Compound & Symmetry & Case & Theory & Result \\
\hline
Tl2CN2 & P-1 & - & r²SCAN+rVV10 & net magnetic moment 0.00 μB per atom \\
YAlSi & I41md & (112) surface & r²SCAN+rVV10 & surface energy 1.23 J/m² \\
Cu3SbTe4 & I-42m & - & r²SCAN & shear modulus 21 GPa; Young's modulus 56 GPa \\
Y6GeS4 & Cmcm & (013)-oriented surface & r²SCAN+rVV10 & work function 3.57 eV \\
Fe5Ir3 & Cmmm & (001)-oriented surface & r²SCAN & surface energy 2.46 J/m² \\
Mg2ZnO3 & P-3m1 & - & r²SCAN+U & density 4.75 g/cm³; energy above competing phases 34 meV/atom \\
Ba3HfTa4O15 & Pc & - & r²SCAN+rVV10 & bulk modulus 170 GPa \\
TlAg3Ga20S32 & I-42m & - & HSE & net magnetic moment 0.00 μB per atom \\
SnSiSe4 & I-4 & - & r²SCAN & bulk modulus 18 GPa \\
MgZr3N & Cmcm & (001)-oriented surface & r²SCAN & surface energy 1.59 J/m² \\
InGaBi2 & I-42d & - & r²SCAN & formation energy -0.05 eV per atom \\
Ti2TaC2 & C2/c & - & r²SCAN & bulk modulus 202 GPa \\
Cu2ZnSiTe2S2 & Fmm2 & - & r²SCAN, averaged at 300 K, over all directions & mean hole mass 0.51 mₑ \\
Zr4BN & R-3m & - & r²SCAN & shear modulus 53 GPa; Young's modulus 139 GPa \\
Mg6SiO8 & Fm-3m & - & NEVPT2 & energy of Ni²⁺'s ³T2 band 1.152 eV; energy of Ni²⁺'s ³T1(F) band 1.95 eV; energy of Ni²⁺'s ³T1(P) band 3.51 eV \\
Mg2Ge2As3P & C2 & (11-1)-oriented surface & r²SCAN+rVV10 & surface energy 0.82 J/m² \\